Calculated properties

Y$_6$Zr$_3$N$_8$F$_2$ (P-1, no. 2)
functional: r2SCAN+rVV10
total magnetic moment per atom: 0.0 μ_B/atom

Sb$_4$PoTe$_2$ (R-3m, no. 166)
functional: r2SCAN+D4
total magnetic moment per atom: 0.0 μ_B/atom

Ho3ScS6 (Ia-3)
functional: DFT (r2SCAN)
remark: 4f moments left out
total magnetic moment per atom: 0.0 μ_B/atom

Cd4SeS3 (I-42m)
functional: DFT (r2SCAN)
total magnetic moment per atom: 0.0 μ_B/atom

TlAuS$_2$ (Cmcm, no. 63)
functional: hybrid DFT (HSE06)
total magnetic moment per atom: 0.0 μ_B/atom

PtSnTe (Pca2$_1$, no. 29)
functional: r2SCAN+rVV10
total magnetic moment per atom: 0.0 μ_B/atom

BaSrZr$_2$O$_6$ (Pmn2$_1$, no. 31)
functional: DFT (r2SCAN)
total magnetic moment per atom: 0.0 μ_B/atom

AcI$_3$ (Cmcm, no. 63)
functional: r2SCAN+rVV10
total magnetic moment per atom: 0.0 μ_B/atom

Cd4TeS3 (R3m)
functional: r2SCAN+rVV10
total magnetic moment per atom: 0.0 μ_B/atom

Hf$_2$In$_2$N (P6$_3$/mmc, no. 194)
functional: r2SCAN+rVV10
total magnetic moment per atom: 0.0 μ_B/atom

NaHg$_2$AlO$_4$ (P-42$_1$c, no. 114)
functional: r2SCAN+rVV10
total magnetic moment per atom: 0.0 μ_B/atom

Hf$_6$BiTe (P4/mmm, no. 123)
functional: DFT (r2SCAN)
remark: the magnetic order is undecided
total magnetic moment per atom: 0.0 μ_B/atom